DFT results

InNaSe2 (space group R-3m), +1.2% (0001) biaxial strain by DFT-PBE -> strain energy Es 2.083 meV atom⁻¹, avg. in-plane stress (+ = tension) 1.083 GPa
GaBP2 (space group P3m1), +2% biaxial strain in the (0001) plane by MACE-MPA-0+D3(BJ) (machine-learned potential) -> strain energy Es 5.926 meV atom⁻¹, avg. in-plane stress (+ = tension) 3.099 GPa
CaLi2GeO4 (space group I-42m), +4.5% (001) biaxial strain by DFT-PBE -> strain energy Es 18.65 meV atom⁻¹, avg. in-plane stress (+ = tension) 5.634 GPa
CaF2 (space group Fm-3m), under uniaxial strain of +1.5% in the [001] direction by DFT-PBEsol -> strain energy Es 1.066 meV atom⁻¹, tension-positive uniaxial stress 2.131 GPa
B2NP (space group Amm2), under uniaxial strain of -3% in the [100] direction by r2SCAN+rVV10 -> strain energy Es 14.74 meV atom⁻¹, tension-positive uniaxial stress -15.10 GPa
alpha-MgH2 (space group P4_2/mnm), shear strain of +6.75% between the [001] and [100] directions by PET-MAD-S 1.6 (machine-learned potential) -> strain energy Es 5.679 meV atom⁻¹, τ_shear 2.658 GPa
wurtzite ZnTe (space group P6_3mc), under uniaxial strain of +1.6% in the [0001] direction by DFT (LDA) -> strain energy Es 2.038 meV atom⁻¹, tension-positive uniaxial stress 1.500 GPa
GeSi3 (space group P-4m2), -0.8% (001) biaxial strain by GFN1-xTB (tight binding) -> strain energy Es 1.142 meV atom⁻¹, avg. in-plane stress (+ = tension) -1.024 GPa